Simulation summary

r2SCAN predicts that Bi₄Y₅Sb in Immm, No. 71 has a volume of 31.2 Å³ per atom.
PBEsol predicts that Sr3Al2MoO9 in P-3m1 has a formation energy of -2.90 eV per atom.
PBEsol gives tungsten diphosphide (100) in Cmc2₁, No. 36 (7.9 Å film) a work function of 4.78 eV.
PBEsol gives Al₂Ir₃Nb in P4/mmm, No. 123 a density of states within about 0.4 eV of the Fermi level of 0.330 states/eV per atom.
BEEF-vdW gives substitutional silver on the indium site (Ag_In) in AlInZnZr in Pmmm, No. 47 (1 in 8) a density of states within about 0.4 eV of the Fermi level of 0.292 states/eV per atom.
LDA gives InMgBr₃ (001) in Pnma, No. 62 (7.6 Å film) an electron affinity of 3.33 eV.
LAK gives Zn₅HgSe₃Te₃ in Cm, No. 8 a computed widest gap near the Fermi level of 1.200 eV and a computed gap between filled and empty levels of 1.200 eV.
PET-MAD-S 1.6 (machine-learned potential) gives Cu₃La₃Mg₃As₅P in P31m, No. 157 a bulk modulus of 67 GPa.
r2SCAN predicts that a neutral tin-on-tellurium antisite defect (Sn_Te) in SnSrSeTe in Pmm2, No. 25 (32-atom cell) (remark: doubtful: the moment doesn't fit the electron count, so bands are partly filled on this k-mesh) has a net spin moment of the cell of 1 μB and a largest spin moment on one atom of 0.412 μB.
HISS gives NiMo₂W₃ (010) in Amm2, No. 38 (4.8 Å film) a density of states within about 0.2 eV of the Fermi level of 0.636 states/eV per atom.
PBEsol+DMFT gives RhCr₅ in P4/mmm, No. 123 a computed band gap of 0.00 eV.
r2SCAN+SOC predicts that americium(III) chloride (0001) in P6₃/m, No. 176 (8.2 Å film) (remark: doubtful: it includes the strain energy of another functional's geometry) has a surface energy of 0.27 J/m².